Calculated properties

When FePt4Ni4 [No. 139] (-0.8% axial strain in the [100] direction) is calculated with MACE-MPA-0 (machine-learned potential), the strain energy E_s is 0.628 meV/atom and the stress along the uniaxial loading direction (positive for tension) is -1.923 GPa.
When TmMg3 [No. 221] (at the lattice parameters of TmIn3) is calculated with rMS-RPBEl, the computed band gap is 0.00 eV.
When HfSnPtSe6 [No. 156] is calculated with r2SCAN+D3(BJ), the formation energy is -0.81 eV atom⁻¹.
When Hf4CO [Pmm2] is calculated with DFT-HSE06, the computed band gap is 0.00 eV.